{"compound": "amorphous SnO2-GeO2-In2O3-ZnO (molar ratio 65.6:16.9:5.8:11.6)", "method": "r²SCAN with HSE06's shift", "remark": "a learned potential made the glass", "n at 633 nm": 2.035}